Calculated properties

crystal	space group	system	theory	remark	result
MnFe8Pd2Ni	Pmm2	+2.4% uniaxial strain along [001]	DFT (PBEsol)	doubtful	distance from Pd to its farthest first-shell neighbor 2.641 angstrom; mean strain normal to the load axis -0.813 %
orthorhombic Zr$_2$TiCo$_2$Si$_3$	Cmc2$_1$, orthorhombic	biaxially strained by +1% in the (001) plane	DFT (PBEsol)	-	DOS near E$_F$ (about ±0.4 eV) 0.790 states/eV per atom; elastic strain energy 3.079 meV atom⁻¹; mean in-plane normal stress in the tension-positive convention 3.414 GPa
hexagonal TaAu$_3$	P$\bar{6}$m2, hexagonal	-	PET-OMat-S (machine-learned potential)	-	VRH shear modulus G 29.85 GPa; Hill Young's modulus E$_H$ 83.90 GPa; second-order elastic constant C$_{11}$ 174.1 GPa; second-order elastic constant C$_{12}$ 136.8 GPa; second-order elastic constant C$_{13}$ 119.6 GPa; second-order elastic constant C$_{33}$ 237.9 GPa
tetragonal SrCuAsF	P4/nmm, tetragonal	-	r2SCAN+D3(BJ)-ATM	-	mean atomic volume 17.9 Å³ per atom
BaLi2GeS4	I-4	-	DFT (r2SCAN)	-	mean atomic volume 25.7 Å³ per atom
cubic Ba$_2$GdSbO$_6$	Fm$\bar{3}$m, cubic	-	DFT (PBEsol)	-	mean atomic volume 15.1 Å³ per atom
monoclinic Sn$_2$PtS$_4$Se$_2$	C2/m, monoclinic	-	PET-OMAD-S (machine-learned potential)	doubtful: it includes the strain energy of another functional's geometry	formation enthalpy -0.43 eV per atom
tetragonal Sr$_4$In$_5$La	P4/mmm, tetragonal	-	MACE-MPA-0 (machine-learned potential)	-	formation enthalpy -0.45 eV per atom
trigonal cobalt(III) chloride (CoCl$_3$)	P$\bar{3}$1m, trigonal	-	hybrid DFT (HSE06)	-	computed bandgap energy 3.07 eV
hexagonal Mn$_5$Co	P$\bar{6}$2m, hexagonal	-	MACE-MPA-0 (machine-learned potential)	without LO-TO splitting	highest optical phonon frequency at Γ 220 cm-1
MgInB4	P6/mmm	-	PET-MAD-S 1.6 (machine-learned potential)	doubtful: it relaxed to a cell whose proportions differ from the given one's by over 8%	lowest Γ-point phonon frequency excluding acoustic modes (imaginary reported as negative) 128.9 cm-1
tetragonal Ti$_2$MoIr$_2$CoAl$_2$	P$\bar{4}$m2, tetragonal	-	DFT (r2SCAN)	doubtful	second-order elastic constant C$_{13}$ 162.5 GPa; second-order elastic constant C$_{33}$ 285.0 GPa; second-order elastic constant C$_{44}$ 118.8 GPa; maximum site-projected spin moment 1.314 Bohr magnetons; VRH Poisson's ratio 0.299; polycrystalline longitudinal sound velocity 5.729 km s⁻¹